First-principles data

Calculations on Mg2V2O7 (C2/m) (under biaxial strain of -0.5% in the (100) plane) with DFT (LDA) yield an energy relative to the unstrained cell of 0.317 meV/atom and a mean in-plane stress, positive in tension of -0.885 GPa.
With DFT-PBEsol, we obtain for TlInCl3 (R3) a bulk modulus of 18 GPa.
Calculations on ScIn2N3 (P3m1) (under biaxial strain of -2% in the (0001) plane) with MGGAC yield a calculated band gap of 1.18 eV.
With MACE-MPA-0+D3(BJ) (machine-learned potential), we obtain for LiSiNO (Pmmn) a formation energy of -1.82 eV/atom.
Calculations on rock-salt GaN (+2% [001] uniaxial strain) with HSE06+BSE yield a refractive index at 589 nm with excitons of 2.843. In experiments on unstrained GaN (wurtzite, P63mc), the refractive index is 2.33 (visible range).
Calculations on LaCo2PtAl2 (Cccm) with DFT-r2SCAN yield a density of states within about 0.4 eV of the Fermi level of 0.761 states/eV per atom, a shear modulus (Hill average) of 76.82 GPa, a Young's modulus (Hill average) of 194.8 GPa, a highest zone-centre vibration of the computed cell of 401.5 cm⁻¹, a Poisson's ratio (Hill average) of 0.268 and a longitudinal speed of sound in a polycrystal of 5.301 km/s.
With r2SCAN+rVV10, we obtain for ordered CuGeS0.5Te1.5 (R3m) a formation energy of -0.02 eV/atom.
Calculations on Ba8P4SO (C2/m) with DFT-PBEsol yield a formation energy of -1.34 eV/atom.
With r2SCAN+D4, we obtain for ordered Mg0.25Cd0.75S0.5Te0.5 (Amm2) a hole mass (harmonic mean over directions) of 0.330 m_e.
Calculations on In3BAsSb3 (Pm) with DFT-PBEsol yield a bulk modulus of 51 GPa.
With sX-LDA, we obtain for CuF3 (P6322) (-3% biaxial strain in the (10-10) plane, other dimensions held) a calculated smallest direct gap of 0.531 eV.
Calculations on K2MgCdAs2 (P-4m2) with HSEsol yield a calculated smallest direct gap of 1.199 eV.
Calculations on GeHfO3 (R3m) with DFT-r2SCAN yield a hole mass (harmonic mean over directions) of 1.480 m_e, a shear modulus (Hill average) of 50.57 GPa, a Young's modulus (Hill average) of 134.7 GPa, an elastic constant C11 of 264.7 GPa and an elastic constant C12 of 149.4 GPa.
Calculations on SrZn2F6 (P-31m) with DFT-PBEsol yield a bulk modulus of 73 GPa.
Calculations on Rh5Sn3 (Cmmm) with DFT-r2SCAN (remark: without LO-TO splitting) yield a highest zone-center phonon of 251 cm-1.
With DFT-r2SCAN, we obtain for ordered AlP0.8Sb0.2 (I-4) (remark: without LO-TO splitting) a highest zone-center phonon of 429 cm-1.